Within PET-MAD-S 1.6 (machine-learned potential), monoclinic TiIrSi2(010) (P21/m, No. 11) (4.0 Å thick layer) is found to have a γ_surf of 1.63 J m⁻².